According to ωB97M(2)//PBE0-D3(BJ), the gas-phase reaction InH3(SMe2) → InH3 + Me2S (remark: this method missed its lab check) has a reaction enthalpy for bond cleavage at 298 K of 66.4 kJ/mol.
At the a collision-limit estimate on ωB97M(2)//PBE0-D3(BJ) level, the gas-phase reaction WCl5(NCMe) → WCl5 + MeCN (NCMe: acetonitrile) (remark: not checked against measurements; spin-orbit coupling is treated only roughly) shows a common logarithm of an upper bound on the high-pressure-limit rate constant in s⁻¹ at 200 °C of 8.1, a common logarithm of an upper bound on the high-pressure-limit rate constant in s⁻¹ at 300 °C of 9.6 and a common logarithm of an upper bound on the high-pressure-limit rate constant in s⁻¹ at 400 °C of 10.6.
At the r2SCAN+rVV10//rev-vdW-DF2 level, atomic O adlayer on Ir(111) (supercell area of 1.03 nm²) (remark: the surface itself rearranges) shows an adsorbate formation energy averaged over the layer, 15.5 nm⁻², with the chemical potential set by O2(g) of -1.26 eV.
According to HISS, a Si dangling bond (backed by two O and one Si) near the interface of SiO2 on Si(110) (1.4 Å into the amorphous SiO2 from interface 1, total charge -1, reaction: Si-H + H in a bond of the channel → bare Si + H2) (remark: one path at one site in one model; the bonds that change differ from those named; the same calculation in HSE06 missed its lab check) has an energy barrier from the initial state to the transition state of 1.98 eV.
At the HSE06 level, Ni on a lattice site in c-Si (charge -2, spin 1, about C3v symmetry, nucleus: Si with 1 Ni at 2.26 Å and 3 Si at 2.35 to 2.37 Å, 2.26 Å from the atom with the most spin, mean of 3 alike) shows a net unpaired spin inside the atomic Voronoi polyhedron of 0.121 electrons, a spin-up minus spin-down s occupation in the atom's PAW sphere of 0.015 electrons, a site-projected net spin of p character (PAW sphere) of 0.028 electrons and a Nd↑ − Nd↓ in the atom's PAW sphere of 0.002 electrons.
At the r2SCAN level, a Ga atom (neighbours O at 1.88, 1.89 and 1.93 Å; nearest metal Zn at 2.98 Å; 1.85 Å from the defect) with the most spin in its sphere at an O vacancy (charge +1; the missing O was bonded to 1 In and 3 Ga; nearest metals Ga at 1.8 Å, Ga at 2.1 Å, Ga at 2.5 Å, In at 2.5 Å and Ga at 3.2 Å) in amorphous oxide with a metal composition of In:Ga:Zn = 1:4:1 (remark: a learned potential made the glass; this form is never the stable one in HSE06) shows a s-like net spin within the atom's PAW radius of 0.174 electrons, a spin-up minus spin-down p occupancy of the atom's PAW sphere of 0.134 electrons and an atomic d spin population ρd within the PAW radius of 0.000 electrons.
At the r2SCAN+rVV10 level, pseudomorphic W on Nb(100) (remark: this method missed its lab check on wetting) shows a ΔE per atom for adding monolayer 1 from unstrained bulk metal (< 0 for wetting) of 0.99 eV, a formation energy per atom of monolayer 2 relative to the unstrained bulk metal of 0.14 eV, a formation energy per atom of monolayer 3 relative to the unstrained bulk metal of 0.23 eV, a change in surface energy on adding the first monolayer, relative to the bulk metal of 1.47 J/m2, an Eb per atom at 1 ML vs. free atoms (positive = bound) of 7.36 eV and an E_buried − E_overlayer per film atom, for the first monolayer under the top substrate layer of -0.96 eV.
At the DD-r2SCAN level, Ga-site Ag in beta-Ga2O3 in No. 12 (Ga site type: 6 × O at mean 2.00 Å, spin polarization 2 μB at q = 0 and 1 μB at q = -1) (remark: the host also self-traps holes; such values missed their lab check) shows a free-to-bound emission linewidth at 0 K (hole capture in charge state -1) of 0.51 eV.
At the CCSD(T)//ωB97X-D3(BJ) level, the protonolysis reaction SiH(CH3)3(g) + CH3OH(g) → SiH(CH3)2(OCH3)(g) + CH4(g) shows an enthalpy of reaction at 298 K of -106.7 kJ/mol.
At the r2SCAN+rVV10 level, a single adatom of Mo on Ru(0001) with one quarter of its top-layer sites taken by Mg (remark: this method missed its lab check on metal adatoms; the slab's magnetism may be an artefact; the added element's arrangement is assumed) shows an adsorption energy relative to the free atom (negative = bound) of -5.438 eV.
According to transition-state theory on ωB97M-V//r2SCAN+rVV10 with a CCSD(T) cluster correction, the reaction Si2H6(g) → SiH3* + SiH3* (dissociative adsorption) at the two atoms of one dimer (bare Si and bare Si) on otherwise H-covered Si0.75Ge0.25(001)-2×1, strained to the lattice of Si (−1.0%) (2.36 nm² cell) (remark: r2SCAN+rVV10 missed its lab check on barriers; one random arrangement of the alloy) has a log10(rate/s⁻¹) per free site from the gas at 1 Torr, 400 °C of -0.3, a log10(rate/s⁻¹) per free site from the gas at 1 Torr, 600 °C of 0.3, a log10(rate/s⁻¹) per free site from the gas at 1 Torr, 800 °C of 0.7, a log10(rate/s⁻¹) per free site from the gas at 1 Torr, 1000 °C of 1.1, a log10(k/s⁻¹) from the adsorbed state at 400 °C of 7.6 and a log10(k/s⁻¹) from the adsorbed state at 600 °C of 8.8.
At the RPBE-D3//r2SCAN+rVV10 level, AlMe3 adsorbed on Si0.5Ge0.5(100), with OH on each dimer's Si and H on its Ge, on alternate sides of the row (intact molecule, surface coverage 0.82 nm^-2) (remark: not checked against measurements; one random arrangement of the alloy; counts from the monomer, though the vapour can be largely dimers; at best metastable, as a reacted form is lower in r2SCAN+rVV10) shows an E_ads (negative for stable adsorption) of -1.17 eV.
According to transition-state theory on HSE06-D3(BJ)//r2SCAN+rVV10, the reaction Ru(acac)2(CO)2 → Ru(acac)2(CO)* + CO (Ru(acac)2(CO)2 = bis(acetylacetonato)dicarbonylruthenium) on β-Si3N4(0001) with mixed OH/NH termination (6.0 and 6.0 groups per nm², respectively) (A = 1.50 nm², P = 10 Pa) (remark: r2SCAN+rVV10 missed its lab check on sticking probabilities; a lower path may exist; the saddle may be that of another motion; the slab has a lower form; with estimated vibrations) has a log10 of the site-normalised net rate (s⁻¹) at 150 °C, parallel reactions not considered of -14.5, a log10 of the site-normalised net rate (s⁻¹) at 250 °C, parallel reactions not considered of -12.3, a log10 of the site-normalised net rate (s⁻¹) at 350 °C, parallel reactions not considered of -10.7 and a log10 of the site-normalised net rate (s⁻¹) at 450 °C, parallel reactions not considered of -9.6.
At the HSE06 on r2SCAN+rVV10 geometries level, polar orthorhombic (Pca21) Hf0.5Zr0.5O2 with Cd on 3.12% of the cation sites and compensating vacancies on 1.56% of the O sites (stress-free, one quasi-random Zr16Hf15CdO63 cell, lowest unconstrained path found for polarization reversal in 32 formula units) shows a computed E_gap (at the transition state) of 5.2 eV.
At the r2SCAN+rVV10 level, a vacuum-separated HfO2 (010) slab containing 4 cation planes and constructed from the non-centrosymmetric orthorhombic structure (space group Pca2_1) (polar axis along c, clean surfaces) (remark: not checked against measurements; it may have no barrier to the lower form; only metastable; the k-mesh can miss a band edge) shows a mean ionization potential (IP) of the top and bottom surfaces of 7.45 eV, an average electron affinity (EA) of the top and bottom surfaces of 3.14 eV and a computed E_gap (counting any surface states) of 4.3 eV.
At the r2SCAN-D4//ωB97X-D3(BJ) level, the electron-induced loss of a singly charged bromine cation from gas-phase GeClBr2 leaving neutral GeClBr and 2 free electrons (remark: not checked against measurements) shows a 0 K thermochemical threshold energy of 13.47 eV.
At the r2SCAN level, Rh self-diffusion along the Σ5 (210)[001] symmetric tilt grain boundary in fcc Rh (remark: this method missed its lab check) shows a V_Rh formation energy of 1.21 eV and an E_f(Rh_i) of 1.21 eV.
According to PBEsol (partly with r2SCAN force constants) + T-matrix and Boltzmann transport, Al-site Gd in wurtzite AlN in No. 186 (direction-averaged value for charge-neutral defects) (remark: the same calculation in r2SCAN missed its lab check) has a threshold defect concentration (10% decrease in lattice thermal conductivity κ_lat, 300 K) of 1.5e+18 per cm³ and a threshold defect concentration (50% decrease in lattice thermal conductivity κ_lat, 300 K) of 3.8e+19 per cm³.
According to r2SCAN + a Boltzmann size-effect model, eta2-CuAl ((111) single crystal, transport along [1-10], fully diffuse surface scattering (p = 0)) (remark: not checked against measurements; its bulk resistivity comes from a calculation that missed its lab check) has a resistivity at 295 K for a film thickness of 5 nm of 20.2 micro-ohm cm, a resistivity at 295 K for a film thickness of 10 nm of 13.2 micro-ohm cm and a resistivity at 295 K for a film thickness of 20 nm of 9.42 micro-ohm cm.
According to dielectric-dependent range-separated hybrid r2SCAN, Si_i (intralayer) in free-standing monolayer 2H-MoSe2 (remark: the defect holds the carrier little better than the perfect sheet does; the same atoms are lower as another defect; a charge is only barely stable; such values missed their lab check) has a (-/0) charge transition level above the VBM of 2.35 eV, a (-/0) charge transition level below the CBM of 0.08 eV and a charge-state transition energy E(0/-1) on the absolute vacuum scale of -3.63 eV.
According to optB88-vdW//rev-vdW-DF2, atomic Co adsorbed on Si-terminated CoSi2(111) precovered with 8.1 Cl per nm² (1.12 nm² cell) (remark: the same calculation in rev-vdW-DF2 missed its lab check on clean surfaces; the surface itself rearranges) has a formation energy referenced to solid Co of 0.44 eV and a ΔE_ads relative to the clean surface (positive = weaker adsorption) of 0.65 eV.
At the ωB97X-D3(BJ) level, gaseous ZrCl2(OH)2⁻ (doublet, anion of: dichlorodihydroxozirconium) shows a vibrational zero-point energy of 0.719 eV, a smallest harmonic wavenumber of 56 cm⁻¹ and a maximum harmonic vibrational wavenumber of 3977 cm⁻¹.
At the ωB97X-D3(BJ) level, the transition state for the gas-phase ligand-exchange reaction Nb(CH3)3Cl2 + AlH3 → NbH(CH3)2Cl2 + AlH2(CH3) (along the singlet reaction coordinate) shows a distance between the Al and C atoms of the bond being made of 2.38 angstrom and a forming-bond Al-C Mayer BO of 0.32.
At the r2SCAN level, a Ga atom (bonded to 4 O; 3.94 Å from the defect) at interstitial H (charge -1; as H on metal; nearest metals In at 1.8 Å, Zn at 2.0 Å, Zn at 2.5 Å, Ga at 3.2 Å and Zn at 3.2 Å) in melt-quenched amorphous InGaZnO4 (quench rate 270 K/ps) (remark: not checked against measurements; a learned potential made the glass; usually not the lowest form at this charge; includes a lasting rearrangement of the glass; without the cell's charged background, about 0.2 eV higher per unit of positive charge; with the core hole its sign may differ) shows an initial-state contribution to the Ga 1s binding energy shift from the average over Ga atoms in the defect-free film of 0.16 eV and a Ga 1s binding energy shift without final-state effects, relative to the same atom in the absence of the defect of 0.00 eV.